## t-HfO2 (110) slab in vacuum (P42/nmc, 6 cation layers), indexed in a 3.6 × 3.6 × 5.2 Å basis, double-sided NH3 adsorption, 1 per side per 26 Å² cell
LDA on r2SCAN+rVV10 geometries results
remark: not checked against measurements; the film left that phase as it relaxed, and what it became depends on the search
surface excess energy per unit area relative to the parent crystal and gaseous NH3 at 0 K, averaged over both sides: 0.321 J/m²
ΔE vs. bulk m-phase (P21/c) and free NH3 at 0 K: 201.5 meV per cation

## t-ZrO2 (112) slab in vacuum (P42/nmc, 4 cation layers), Miller indices referred to a 3.6 × 3.6 × 5.2 Å cell, clean surface
r2SCAN on r2SCAN+rVV10 geometries results
remark: not checked against measurements; the film left that phase as it relaxed, and what it became depends on the search
slab energy in excess of the bulk crystal divided by the total area of both surfaces: 1.421 J/m²
ΔE_tot w.r.t. the bulk P21/c phase: 899.8 meV per cation
absolute difference in E_vac between the top and bottom surfaces: 0.00 eV

## a free-standing (112) film of 8 cation layers cut from tetragonal (P42/nmc) Hf0.5Zr0.5O2, indexed on a 3.6 × 3.6 × 5.2 Å cell, Hf and Zr in alternate planes, bare
LDA on r2SCAN+rVV10 geometries results
remark: not checked against measurements; the film left that phase as it relaxed, and what it became depends on the search
slab energy in excess of the bulk crystal divided by the total area of both surfaces: 1.635 J/m²
ΔE_tot w.r.t. the bulk P21/c phase: 552.6 meV per cation
absolute difference in E_vac between the top and bottom surfaces: 0.00 eV